Sr2InO4 (I4/mmm, #139) by DFT-PBEsol (remark: without LO-TO splitting) => highest Γ-point phonon frequency 687 cm⁻¹